Simulation summary

GGA-PBEsol predicts that the (010) surface of CsInBr3 in P-1 (22.5 Å film) has an E_vac − E_VBM of 5.79 eV.

DFT-LDA predicts that the (010) facet of strontium metatantalate (SrTa2O6) in C2/m, No. 12 (thickness t = 7.7 Å) has an E_vac − E_VBM of 6.66 eV.

HSE12s predicts that scheelite-type lutetium vanadate(101) (thickness t = 4.5 Å) has an E_vac − E_VBM of 8.37 eV.

r²SCAN predicts that Cs3IrF6(010) in C2/m, No. 12 (thickness t = 12.8 Å) has an E_vac − E_VBM of 3.80 eV.

r²SCAN gives CdZn4Se2Te3(11-20) in R3m, No. 160 (thickness t = 8.4 Å) an E_vac − E_VBM of 5.65 eV.

GGA-PBEsol gives the (010) facet of scandium sesquitelluride (Sc2Te3) in Immm, No. 71 (thickness t = 14.4 Å) an E_vac − E_VBM of 4.87 eV.

GGA-PBEsol gives LiFeSn2O6(001) in C2/c, No. 15 (thickness t = 11.0 Å) (remark: not the ground state) an E_vac − E_VBM of 6.42 eV.

MS2 gives Mg2SeTe(10-10) in R-3m, No. 166 (thickness t = 10.4 Å) an E_vac − E_VBM of 4.42 eV.

HSE gives KClF2(11-20) in R-3m, No. 166 (thickness t = 10.8 Å) an E_vac − E_VBM of 7.41 eV.

optPBE-vdW predicts that the (110) facet of gallium orthoarsenate (GaAsO4) in C222_1, No. 20 (thickness t = 5.0 Å) has an E_vac − E_VBM of 8.57 eV.

DFT-LDA predicts that monoclinic scandium oxide fluoride(010) in P2_1/c, No. 14 (thickness t = 7.7 Å) has an E_vac − E_VBM of 4.21 eV.

HSE gives Cs2PbF2Cl2(100) in I4/mmm, No. 139 (thickness t = 12.2 Å) an E_vac − E_VBM of 5.67 eV.